Computed values

B3LYP-D4/C-PCM with no outer waters run on aqueous [MoO3(C2H5O2)]⁻, tetrahedral, singlet, ligand bound by 1 alcohol O, protonated at alcohol O; ligand, in any protonation state: ethylene glycol finished: bond length from Mo to the ligand's alcohol O = 1.886 Å, shortest bond length from Mo to oxo = 1.739 Å, longest bond length from Mo to oxo = 1.746 Å